Simulation summary

BaMg2P2(0001)/CuPN2(100) junction by r2SCAN+rVV10 => work of separation 2.71 J/m², shortest distance across 2.04 Å, interface dipole -1.77 eV
P4/mmm FePt(100) on Cm InGa3N4(010) [wurtzite (11-20)] by r2SCAN+rVV10 => shortest distance across 2.05 Å, interface dipole 0.24 eV